Task: estimate the optB88-vdW//rev-vdW-DF2 result for the reaction Al(C2H5)(CH3)* → Al(CH3)* + C2H5* on Al-terminated Al3Ti(110) (remark: the same calculation in rev-vdW-DF2 missed its lab check; no saddle, as the path falls straight to the products).
Answer: top of the proposed energy profile, referenced to the adsorbed reactant 0.05 eV

Q: What does hybrid DFT (HSE06) give for one added water molecule (whole or as two hydroxyls) in amorphous InGaZnO4 (mean over sites beside voids) (remark: a learned potential made the glass; not checked against measurements, and a related check on crystals missed)?
A: The energy of the hydroxyl pair with respect to the undissociated molecule is -0.33 eV.